First-principles data

HSE03 gives orthorhombic CoPt5(100) (Cmmm) (slab thickness = 7.7 Å) a calculated electronic band gap of 0.00 eV.
PBEsol+DMFT predicts that tetragonal Co2Pt3 (I4/mmm) has a calculated electronic band gap of 0.00 eV.